Computed values

| Formula | Symmetry | Case | Functional | Remark | Result |
|---|---|---|---|---|---|
| orthorhombic In3SbTe2 | Immm | - | DFT-LDA | doubtful: it includes the strain energy of another functional's geometry | heat of formation -0.2 eV atom⁻¹ |
| tetragonal SrRhPdP2 | I-4m2 | point defect Li_Pd, substitution level 1/5 | r2SCAN+SOC | doubtful: it includes the strain energy of another functional's geometry | ΔE_sub -0.4 eV |
| (11-20) trigonal Pt2Ga2Al surface | P-3m1 | slab thickness = 12.7 Å | MS-PBEl | doubtful: it includes the strain energy of another functional's geometry | E_surf 1.3 J/m² |
| rhombohedral Ta3V3Rh2 | R32 | - | MACE-MPA-0 (machine-learned potential) | - | polycrystalline shear modulus in the Voigt-Reuss-Hill approximation 84.05 GPa; aggregate Young's modulus Y (VRH) 223.5 GPa; C11 325.0 GPa; C12 155.6 GPa; C13 168.4 GPa; C33 336.9 GPa |
| trigonal VTe2 | P-3m1 | point defect Mn_V, substitution level 1/9 | r2SCAN+rVV10 | - | density of states within about 0.4 eV of the Fermi energy 0.591 states/eV per atom; spin polarization around the Fermi energy 60.84 %; M_tot per cell 13.91 μ_B; largest on-site spin moment 3.483 μ_B |
| CoCu4Al2 | I4mm | neutral Cu vacancy (next to 4 Al, 4 Co and 4 Cu), 35-atom cell, from the pure elements | r2SCAN meta-GGA | doubtful: the cells may be in different spin or electronic states, so their differences needn't come from the stated change | defect formation energy 0.8 eV |
| Sr4Pd6Zn2Al7Ga | I-42m | - | r2SCAN meta-GGA | - | density of states within about 0.4 eV of the Fermi energy 0.511 states/eV per atom; Sr2Pd3ZnGa4–Sr2Pd3ZnAl4 mixing energy (P-4m2 endmembers as reference) 6.589 meV/atom |
| WSTe | - | neutral W-on-Te antisite in a sheet, 48-atom cell | DFT-LDA | doubtful | IP 5.2 eV |
| tetragonal SrNbNO2 | P4mm | point defect Ba_Sr, substitution level 1/8 | r2SCAN meta-GGA | - | ΔE_sub 0.1 eV |
| (100) tetragonal LaIrSn3 surface | I4mm | slab thickness = 7.1 Å | r2SCAN meta-GGA | - | density of states within about 0.2 eV of the Fermi energy 0.464 states/eV per atom |
| L12 ScRh3 | - | - | DFT (PBEsol) | - | density of states within about 0.2 eV of the Fermi energy 0.914 states/eV per atom; Fermi velocity averaged over the Fermi surface 4.012 10⁵ m/s |
| rhombohedral Cu3Al4 | R-3m | - | r2SCAN+D3(BJ) | - | density of states within about 0.2 eV of the Fermi energy 0.306 states/eV per atom |